First-principles data

According to r2SCAN, polar orthorhombic (Pca21) ZrO2 with Sc on 12.5% of the cation sites and F on 6.25% of the anion sites (stress-free, one quasi-random Zr28Sc4O60F4 cell, uniform polarization reversal through the tetragonal structure) (remark: not checked against measurements) has a switching barrier of 51.3 meV per formula unit, an energy of the reversed state relative to the start, with the dopants left in place of 7.2 meV per formula unit and a spontaneous polarization (half the charge switched along c) of 47.2 μC/cm².
According to r2SCAN, an O atom (bonded to 3 In and 1 Zn; 2.91 Å from the defect) at interstitial H (charge +1; as a hydroxyl; nearest metals Zn at 2.4 Å, Zn at 2.5 Å, Ga at 2.6 Å, In at 2.7 Å and In at 2.8 Å) in amorphous In-Ga-Zn oxide (In:Ga:Zn = 4:2:3) (remark: such values missed their lab check; a learned potential made the glass; the sign means little, as η is near 1) has a quadrupole coupling C_Q of ¹⁷O of -0.87 MHz and a field-gradient asymmetry η of 0.91.
According to scalar-relativistic r2SCAN, the Na–Cr pair (neutral atoms, isolated) (classical trajectories on the repulsive branch of the lowest potential curve found, Cr impinging on stationary Na, laboratory impact energy) (remark: not checked against measurements) has a nuclear stopping cross section (at 326 eV) of 396 eV Å², a nuclear stopping cross section (at 979 eV) of 628 eV Å², a nuclear stopping cross section (at 3262 eV) of 961 eV Å² and a nuclear stopping cross section (at 9785 eV) of 1300 eV Å².
According to r2SCAN, an O atom (bonded to 1 In, 1 Ga and 1 Zn; 3.07 Å from the defect) at an O vacancy holding two H (charge 0; as two H on metals; the missing O was bonded to 2 In and 2 Zn; nearest metals In at 1.9 Å, In at 2.2 Å, Zn at 2.3 Å, Zn at 2.3 Å and Ga at 3.4 Å) in amorphous InGaZnO4 of low density (5.24 g/cm³) (remark: not checked against measurements; a learned potential made the glass; with the core hole its sign may differ) has an initial-state O 1s binding-energy shift (relative to its element's mean in the defect-free film) of -0.53 eV and an initial-state O 1s binding-energy shift (relative to the same atom without the defect) of -0.02 eV.
According to transition-state theory on optB88-vdW//r2SCAN+rVV10, (benzene)(1,3-cyclohexadiene)ruthenium adsorbed on a full inhibitor layer of acetic acid (bound by AcOH + NH2* → C2H3O2* + NH3; 4.3 per nm²), less one molecule per cell, on a-Si$_{3}$N$_{4}$ surface bearing 4.3 NH$_{2}$ groups and 4.3 NH groups per nm² (1.16 nm² slab cell, gas phase at 10 Pa) (remark: not checked against measurements; one patch of a glass that a learned potential made; the slab has a lower form; with estimated vibrations) has a log10 of the equilibrium fractional coverage by the intact molecule, ignoring reactions (250 °C) of -4.8.
According to scalar-relativistic r2SCAN, the Ge–I pair (neutral atoms, isolated) (lowest-energy state found, separate α and β spatial orbitals) has a net number of unpaired spins (2.2 Å apart) of 1.
At the rev-vdW-DF2 level, interstitial N inside the layer in free-standing monolayer ZrNCl (β) (remark: one charge is never the lowest in HSE06 (negative U); such values missed their lab check) shows a transition level above valence band (+1/0) of 0.72 eV, a transition level below conduction band (+1/0) of 1.19 eV, a transition level relative to the vacuum level (+1/0) of -6.16 eV, a transition level above valence band (0/-1) of 0.90 eV, a transition level below conduction band (0/-1) of 1.01 eV and a transition level relative to the vacuum level (0/-1) of -5.98 eV.
At the r2SCAN+rVV10 level, the etch step *AlF + HCl(g) → *AlF-Cl + H (on 1 O) (HCl splitting its H-Cl bond) on amorphous Al$_{2}$O$_{3}$ with a surface F coverage of 7.2 nm⁻² (at a site with one Al that starts bonded to F at 1.78, O at 1.80, O at 1.88, O at 1.88 and O at 1.88 Å, 1.11 nm² cell) (remark: a surface atom is also pulled from its site; one patch of a glass that a learned potential made; one site of one small amorphous model; the surface is metastable, as it has a lower form) shows a change in the cell's outward dipole (with the products adsorbed, from the surface before the step) of -0.09 e Å.
At the r2SCAN+rVV10 level, the reaction O-H* + Hf(OtBu)4 → O-Hf(OtBu)3* + tBuOH (Hf(OtBu)4 = tetrakis(tert-butoxo)hafnium) at a full inhibitor layer of trimethoxy(propyl)silane (bound by Si(nPr)(OMe)3 + H* → SiC5H13O2* + CH4O; 2.5 per nm²) on amorphous HfO$_{2}$ with 6.7 OH/nm² (1.19 nm² supercell) (remark: not checked against measurements; crowded by its periodic images; from a constrained structure, not a true saddle; one patch of a glass that a learned potential made) shows an activation barrier (from the adsorbed state) of 4.30 eV.
According to PBE0-D3(BJ)//ωB97X-D3(BJ), the gas-phase dissociative ionization e⁻ + GeMe(OMe) → GeMe⁺ + OCH3 + 2 e⁻ (remark: not checked against measurements) has a thermochemical threshold energy at 0 K of 10.70 eV.
At the r2SCAN+rVV10 level, the reaction O-H* + RuO4 → O-RuO3(OH)* on 4H-SiC(0001), with one OH on each top Si atom (0.98 nm² cell) (remark: on the hexagonally stacked one of this polytype's two terraces) shows a Bader charge of the reacting Ru atom at the transition state of 2.46 e.
At the r2SCAN+rVV10 level, the (10$\bar{1}$0) 180° domain wall in wurtzite Zn$_{0.833}$Be$_{0.167}$O (IDB*-type inversion domain wall (zigzag), one random occupation of a 216-site cell) shows a mean bond length of Zn (inside a domain) of 1.963 Å, a mean bond length of Be (inside a domain) of 1.689 Å, a mean bond length of Zn (at the wall) of 1.960 Å and a mean bond length of Be (at the wall) of 1.680 Å.
According to DD-PBE0, interstitial Cl in amorphous In2O3 (at a site where it rests at charge -1 as a chloride ion, with Cl bonded to In at 2.52 Å, In at 2.68 Å, In at 2.81 Å, Fermi level at the conduction band minimum, against ½Cl2) (remark: a learned potential made the glass; not checked against measurements; one site in one model; includes a lasting rearrangement of the glass) has a formation energy (charge -1) of -0.10 eV.
At the harmonic transition-state theory on r2SCAN+rVV10//rev-vdW-DF2 level, CH$_{2}$C(N)N(a) → CH$_{2}$CN(a) + N(a) on NiSi(111)-Ni/Si (remark: the same calculation in rev-vdW-DF2 missed its lab check on barriers) shows a log10 of the forward rate constant in s⁻¹ (200 °C) of -1.2, a log10 of the forward rate constant in s⁻¹ (300 °C) of 1.5, a log10 of the forward rate constant in s⁻¹ (400 °C) of 3.4 and a log10 of the backward rate constant in s⁻¹ (300 °C, per site at unit coverages) of 1.5.
At the PBEsol on r2SCAN geometries level, Pt impurity in WSi$_{2}$ (I4/mmm) (rich conditions defined by equilibrium with the elemental solids or by vacancy formation energies falling to zero, other intermetallic or compound phases disregarded) (remark: not checked against measurements; may not be converged with the cell's size; this route is in doubt) shows an equilibrium activation energy of diffusion as an interstitial, from its most stable site (W-rich) of 6.52 eV and an equilibrium activation energy of diffusion as an interstitial, from its most stable site (Si-rich) of 7.24 eV.
According to r2SCAN+rVV10, Au adatom on free-standing N-doped monovacancy graphene, with the 3 atoms around the C vacancy replaced by N (where the adatom comes to rest) has a Bader charge of Au of 0.42 e, a Hirshfeld moment of Au of 0.00 μB, a net spin moment of 0 μB and a shortest Au-N distance of 2.30 Å.
At the r2SCAN ΔSCF on r2SCAN+rVV10 geometries level, a Cl atom (bonded to Mo, and to 2 Cu of the surface; one of 2 alike) of intact adsorbed MoCl5 on bare Cu(111) (coverage 1.14 per nm²) (remark: not checked against measurements; may include a change of magnetic state) shows a core-level Cl 2p3/2 binding-energy shift (relative to Cl bonded to H in gaseous HCl, after adding the adsorbate-free surface's work function) of -4.09 eV and a final-state (screening) part of the Cl 2p3/2 shift (relative to Cl bonded to H in gaseous HCl, after adding the adsorbate-free surface's work function) of -4.30 eV.
According to B3LYP-D4/C-PCM, the aqueous cleavage of the Si-O bond of Si(CH2Cl)(OH)2-OSiH3 (a cluster model of a low-k film or a silane's monolayer) by F⁻ (3 extra explicit H2O, [etchant] = 1 M, associative pathway) (remark: this method missed its lab check) has a Gibbs energy rise at 25 °C (between the two points that set ωB97M-V's barrier) of 77.1 kJ/mol.
At the rev-vdW-DF2 level, AlH(CH$_{3}$)Cl on Al/Sc-terminated Al$_{3}$Sc(111) (remark: this method missed its lab check on binding energies; some starts fell apart, so it may be short-lived) shows a harmonic free energy of adsorption at 10 Pa (200 °C) of -0.39 eV, a harmonic free energy of adsorption at 10 Pa (300 °C) of -0.13 eV and a harmonic free energy of adsorption at 10 Pa (400 °C) of 0.13 eV.
At the transition-state theory with Eckart tunneling on ωB97M-V//ωB97X-D3(BJ) level, the gas-phase oxidative addition Ru(acac)2(CO) + HCl → RuH(acac)2Cl(CO) (acac: acetylacetonate) (remark: this method missed its lab check on rates; may be far slower at low pressure) shows a log10 of the reaction probability per collision (100 °C, high-pressure limit) of -12.2, a log10 of the reaction probability per collision (200 °C, high-pressure limit) of -10.5, a log10 of the reaction probability per collision (300 °C, high-pressure limit) of -9.4 and a log10 of the reaction probability per collision (400 °C, high-pressure limit) of -8.6.
According to LAK, O_N in an amorphous-HfO$_{2}$ stack between TiN(111) electrodes carrying 5.2×10¹⁴ additional O per cm² (located in the electrode at a distance of 1.1 Å from interface #1, CN = 6 (Ti), areal concentration 8.6×10¹³ cm⁻²) (remark: one site in one model; not checked against measurements) has a formation energy at the electrode's Fermi level (against O2 molecules and N2 molecules) of -1.30 eV.
At the RPBE//r2SCAN+rVV10 level, the etch step F2(g) → F (on a further Si) + F (on the site's neighbour Si), with the surface's As-Si and Si-Si parted (the first reaction of F2 near the Si-Si back bond of (*Si)2(*SiF)SiF; doped with As; As in place of a subsurface Si, two bonds from the site) on Si(100)-(2×1), with one F on each dimer atom (1.18 nm² cell) (remark: not checked against measurements; a state is metallic, and so sensitive to the k-mesh; for very heavy doping, and the dopant's effect is uncertain by about 0.1 eV) shows a reaction energy (from the separated reactants to the product) of -6.39 eV.
At the ωB97M-V//ωB97X-D3(BJ) level, the C$_{6}$H$_{6}$⁺ + Mo(CO) + 2e⁻ fragmentation channel of gas-phase Mo(C$_{6}$H$_{6}$)(CO) under electron impact (remark: not checked against measurements; the double hybrid and the other functionals disagree) shows a thermochemical threshold energy at 0 K of 11.78 eV.
At the ωB97X-D3(BJ) level, the bimolecular oxidative-addition reaction between NiCl$_{2}$(g) and Si$_{2}$H$_{6}$(g) producing Ni(SiH$_{3}$)$_{2}$Cl$_{2}$(g) shows a Si-Si distance (broken bond, in the product) of 2.90 Å, a Si-Si Mayer bond order (broken bond, in the product) of 0.16, a Ni-Si distance (new bond in the product) of 2.22 Å, a Ni-Si Mayer bond order (new bond in the product) of 0.73 and a Hirshfeld charge on the Ni in the product of 0.07 e.